At the PET-OMat-S+D3(BJ) (machine-learned potential) level, Al₂Ga₄Se₃S₃ (Cm) shows a ΔHf of -0.70 eV/atom. At the PBE+D3(BJ) level, ZrSnS₂Se₂ (Pm) shows a ΔHf of -0.93 eV/atom. At the SevenNet-l3i5 (machine-learned potential) level, the lead antimonide Pb₅Sb (R32) shows a ΔHf of 0.04 eV/atom. According to r2SCAN, Pt2Mo-type VNi₂ (Immm) (remark: doubtful: it includes the strain energy of another functional's geometry) has a ΔHf of -0.23 eV/atom.